Computed values

## LaAgInGa (F-43m)
r2SCAN meta-GGA results
formation energy per atom: -0.43 eV/atom

## Rh4Cr (I4/m), (110) facet, d_slab = 4.2 Å
BLYP results
E_vac − EF: 3.99 eV

## ULi2N2 (P-3m1)
HSE06 hybrid DFT results
remark: doubtful
calculated band gap: 1.28 eV

## Zn2Fe (Cmcm), (001) facet, d_slab = 10.5 Å
WC results
density of states within about 0.2 eV of the Fermi energy: 0.641 states/eV per atom
largest local spin magnetic moment μ_spin: 2.511 μB

## TiCoAl (Cmcm), (110) surface, 10.9 Å film
HSE12 results
density of states within about 0.2 eV of the Fermi energy: 0.424 states/eV per atom

## SrIr2B2 (Fddd), Ga substituting for B, 1 in 12
rev-vdW-DF2 results
density of states within about 0.4 eV of the Fermi energy: 0.210 states/eV per atom

## Cu2LiKCl4 (I222)
r2SCAN meta-GGA results
atomic volume: 23.7 Å^3/atom

## MoV2TiO6 (R3), Ta_Ti, 1 out of 4
r2SCAN meta-GGA results
remark: doubtful
a-axis lattice constant: 5.049 angstrom
cell parameter along the c axis: 14.44 angstrom
⟨d⟩ from the doped site to its 6 NNs: 2.005 angstrom
per-atom volume change ΔV/V0: 1.371 %